First-principles data

Hf3ZrS5Te3 (P3m1), neutral tellurium-on-sulfur antisite (site 1 of 5), 48-atom cell, chemical potentials of the pure elements; r2SCAN-L (remark: doubtful: it includes the strain energy of another functional's geometry); formation energy E_f: 1.36 eV